crystal	system	functional	ΔH relative to I4mm [meV atom⁻¹]
2H-AgAlO$_2$	at 8 GPa	optB88-vdW	-909.4